amorphous ternary oxide containing indium and zinc in a mole ratio of 2 to 1, In atom (bonded to 5 O; 2.66 Å from the defect) at interstitial H (charge +1; as a hydroxyl; nearest metals In at 2.6 Å, Zn at 2.6 Å, In at 2.7 Å, In at 2.7 Å and In at 3.0 Å) by r2SCAN meta-GGA (remark: such values missed their lab check, which had only other elements; a learned potential made the glass; includes a lasting rearrangement of the glass) → C_Q (e²qQ/h) of ¹¹⁵In 308 MHz, η (EFG) 0.72
In$_{2}$O$_{3}$ with an amorphous structure, In atom (bonded to 5 O; to 6 O without the defect; 2.29 Å from the defect) at an O vacancy holding two H (charge 0; as two H on metals; the missing O was bonded to 3 In; nearest metals In at 2.2 Å, In at 2.3 Å, In at 2.4 Å, In at 3.2 Å and In at 3.2 Å) by r2SCAN meta-GGA (remark: such values missed their lab check, which had only other elements; a learned potential made the glass) → C_Q (e²qQ/h) of ¹¹⁵In 270 MHz, η (EFG) 0.38
amorphous multicomponent oxide with In, Ga and Zn cations in a mole ratio of 3:1:1, In atom (bonded to 4 O; 3.18 Å from the defect) at interstitial H (charge +1; as a hydroxyl; nearest metals In at 2.6 Å, Ga at 2.7 Å, In at 2.7 Å, In at 2.9 Å and In at 3.0 Å) by HSE06 on r2SCAN geometries (remark: such values missed their lab check, which had only other elements; a learned potential made the glass; the sign means little, as η is near 1) → C_Q (e²qQ/h) of ¹¹⁵In -313 MHz
amorphous ternary oxide containing indium and gallium in a mole ratio of 2 to 1, In atom (neighbours O at 2.11, 2.11, 2.15, 2.21 and 2.55 Å; H at 1.79 Å; nearest metal Ga at 3.10 Å; 1.79 Å from the defect) at interstitial H (charge -1; as H on metal; nearest metals In at 1.8 Å, In at 1.8 Å, Ga at 3.0 Å, Ga at 3.1 Å and In at 3.3 Å) by r2SCAN meta-GGA (remark: such values missed their lab check, which had only other elements; a learned potential made the glass; usually not the lowest form at this charge) → C_Q (e²qQ/h) of ¹¹⁵In 296 MHz, η (EFG) 0.60
amorphous multicomponent oxide with In, Ga and Zn cations in a mole ratio of 3:2:1, In atom (bonded to 6 O at 2.12 to 2.23 Å), pristine, quenched model 4 by r2SCAN meta-GGA (remark: such values missed their lab check, which had only other elements; a learned potential made the glass) → C_Q (e²qQ/h) of ¹¹⁵In 153 MHz, η (EFG) 0.30
amorphous multicomponent oxide with In, Ga and Zn cations in a mole ratio of 4:2:3, In atom (neighbours O at 2.09, 2.11, 2.13 and 2.14 Å; nearest metal Zn at 3.11 Å; 2.34 Å from the defect) at an O vacancy (charge +2; the missing O was bonded to 1 In, 1 Ga and 1 Zn; nearest metals In at 2.3 Å, Zn at 2.7 Å, Zn at 2.7 Å, Ga at 3.2 Å and Ga at 3.4 Å) by LAK on r2SCAN geometries (remark: such values missed their lab check, which had only other elements; a learned potential made the glass; includes a lasting rearrangement of the glass; the sign means little, as η is near 1) → C_Q (e²qQ/h) of ¹¹⁵In 202 MHz, η (EFG) 0.94
amorphous In-Zn oxide (In:Zn = 5:1), In atom (bonded to 6 O; 2.73 Å from the defect) at an O vacancy holding two H (charge +2; as one H on metal and a hydroxyl; the missing O was bonded to 2 In and 1 Zn; nearest metals Zn at 1.9 Å, In at 2.3 Å, In at 2.5 Å, Zn at 2.7 Å and In at 3.4 Å) by HSE06 on r2SCAN geometries (remark: such values missed their lab check, which had only other elements; a learned potential made the glass) → C_Q (e²qQ/h) of ¹¹⁵In 210 MHz
amorphous multicomponent oxide with In, Ga and Zn cations in a mole ratio of 2:3:1, In atom (bonded to 6 O at 2.05 to 2.36 Å), pristine, quenched model 7 by HSE06 on r2SCAN geometries (remark: such values missed their lab check, which had only other elements; a learned potential made the glass) → C_Q (e²qQ/h) of ¹¹⁵In 295 MHz
amorphous multicomponent oxide with In, Ga and Zn cations in a mole ratio of 5:1:6, In atom (bonded to 6 O; 3.94 Å from the defect) at an O vacancy holding one H (charge -1; as H on metal; the missing O was bonded to 4 Zn; nearest metals Zn at 1.8 Å, Zn at 1.9 Å, Zn at 2.1 Å, Zn at 2.1 Å and Ga at 3.5 Å) by LAK on r2SCAN geometries (remark: such values missed their lab check, which had only other elements; a learned potential made the glass; it may ionize in a larger cell; metals trap two of the electrons, and in HSE06 such forms are almost never as stable as charge +1) → C_Q (e²qQ/h) of ¹¹⁵In 144 MHz
amorphous ternary oxide containing indium and gallium in a mole ratio of 1 to 1, In atom (bonded to 6 O; 2.48 Å from the defect) at an O vacancy (charge +2; the missing O was bonded to 3 In and 1 Ga; nearest metals In at 2.0 Å, In at 2.1 Å, Ga at 2.3 Å, In at 2.5 Å and Ga at 3.3 Å) by HSE06 on r2SCAN geometries (remark: such values missed their lab check, which had only other elements; a learned potential made the glass) → C_Q (e²qQ/h) of ¹¹⁵In -278 MHz
amorphous multicomponent oxide with In, Ga and Zn cations in a mole ratio of 5:1:3, In atom (neighbours O at 2.12, 2.12, 2.16, 2.19, 2.33 and 2.46 Å; nearest metal Zn at 3.23 Å; 3.67 Å from the defect) at interstitial H (charge +1; as a hydroxyl; nearest metals Ga at 2.3 Å, In at 2.5 Å, Ga at 2.8 Å, In at 2.9 Å and Zn at 3.0 Å) by HSE06 on r2SCAN geometries (remark: such values missed their lab check, which had only other elements; a learned potential made the glass; includes a lasting rearrangement of the glass) → C_Q (e²qQ/h) of ¹¹⁵In 227 MHz, η (EFG) 0.75
amorphous ternary oxide containing indium and gallium in a mole ratio of 3 to 1, In atom (bonded to 5 O; 3.41 Å from the defect) at an O vacancy (charge 0; the missing O was bonded to 2 In and 1 Ga; nearest metals In at 1.9 Å, In at 2.1 Å, Ga at 2.1 Å, In at 3.4 Å and In at 3.5 Å) by LAK on r2SCAN geometries (remark: such values missed their lab check, which had only other elements; a learned potential made the glass; it may ionize in a larger cell) → C_Q (e²qQ/h) of ¹¹⁵In 143 MHz
amorphous multicomponent oxide with In, Ga and Zn cations in a mole ratio of 1:1:2, In atom (bonded to 5 O; to 6 O without the defect; 2.62 Å from the defect) at two interstitial H from a split H2 (charge 0; as one H on metal and a hydroxyl; the metals nearest to either H are Zn at 1.6 Å, Zn at 2.5 Å, In at 2.6 Å, In at 2.6 Å and In at 2.8 Å) by r2SCAN meta-GGA (remark: such values missed their lab check, which had only other elements; a learned potential made the glass) → C_Q (e²qQ/h) of ¹¹⁵In -174 MHz, η (EFG) 0.39
amorphous ternary oxide containing indium and zinc in a mole ratio of 1 to 2, In atom (bonded to 6 O; 2.57 Å from the defect) at interstitial H (charge +1; as a hydroxyl; nearest metals Zn at 2.3 Å, Zn at 2.4 Å, Zn at 2.5 Å, In at 2.6 Å and Zn at 2.7 Å) by LAK on r2SCAN geometries (remark: such values missed their lab check, which had only other elements; a learned potential made the glass; includes a lasting rearrangement of the glass) → C_Q (e²qQ/h) of ¹¹⁵In -98 MHz
amorphous In-Ga-Zn oxide (In:Ga:Zn = 10:1:1), In atom (bonded to 6 O; 3.28 Å from the defect) at an O vacancy holding one H (charge +1; as H on metal; the missing O was bonded to 1 In, 1 Ga and 1 Zn; nearest metals Ga at 1.8 Å, Zn at 2.0 Å, In at 2.2 Å, In at 3.3 Å and In at 3.7 Å) by r2SCAN meta-GGA (remark: such values missed their lab check, which had only other elements; a learned potential made the glass; the structure isn't a minimum in HSE06) → C_Q (e²qQ/h) of ¹¹⁵In 195 MHz, η (EFG) 0.48
amorphous ternary oxide containing indium and gallium in a mole ratio of 1 to 5, In atom (bonded to 6 O; 3.71 Å from the defect) at an O vacancy (charge 0; the missing O was bonded to 3 Ga; nearest metals Ga at 1.4 Å, Ga at 1.6 Å, Ga at 2.8 Å, Ga at 3.2 Å and Ga at 3.4 Å) by HSE06 on r2SCAN geometries (remark: such values missed their lab check, which had only other elements; a learned potential made the glass) → C_Q (e²qQ/h) of ¹¹⁵In 113 MHz
amorphous ternary oxide containing indium and gallium in a mole ratio of 1 to 2, In atom (bonded to 5 O at 2.04 to 2.25 Å), pristine, quenched model 6 by r2SCAN meta-GGA (remark: such values missed their lab check, which had only other elements; a learned potential made the glass) → C_Q (e²qQ/h) of ¹¹⁵In -228 MHz, η (EFG) 0.58
amorphous multicomponent oxide with In, Ga and Zn cations in a mole ratio of 2:1:2, In atom (bonded to 7 O; 3.26 Å from the defect) at interstitial H (charge -1; as a hydroxyl; nearest metals Zn at 2.4 Å, Zn at 2.5 Å, In at 2.7 Å, In at 2.9 Å and In at 3.0 Å) by LAK on r2SCAN geometries (remark: such values missed their lab check, which had only other elements; a learned potential made the glass; it may ionize in a larger cell; metals trap two of the electrons, and in HSE06 such forms are almost never as stable as charge +1; includes a lasting rearrangement of the glass) → C_Q (e²qQ/h) of ¹¹⁵In -128 MHz
amorphous ternary oxide containing indium and zinc in a mole ratio of 1 to 1, In atom (bonded to 5 O; 3.45 Å from the defect) at an O vacancy holding one H (charge +1; as H on metal; the missing O was bonded to 1 In and 2 Zn; nearest metals Zn at 1.8 Å, Zn at 1.9 Å, In at 2.4 Å, In at 3.4 Å and Zn at 3.5 Å) by LAK on r2SCAN geometries (remark: such values missed their lab check, which had only other elements; a learned potential made the glass) → C_Q (e²qQ/h) of ¹¹⁵In -138 MHz
amorphous InGaZnO4, In atom (bonded to 6 O; 3.76 Å from the defect) at an O vacancy holding one H (charge -1; as H on metal; the missing O was bonded to 2 In and 2 Zn; nearest metals Zn at 1.8 Å, Zn at 2.0 Å, In at 2.1 Å, In at 2.6 Å and Zn at 3.8 Å) by HSE06 on r2SCAN geometries (remark: such values missed their lab check, which had only other elements; a learned potential made the glass; it may ionize in a larger cell; metals trap two of the electrons, and in HSE06 such forms are almost never as stable as charge +1) → C_Q (e²qQ/h) of ¹¹⁵In 176 MHz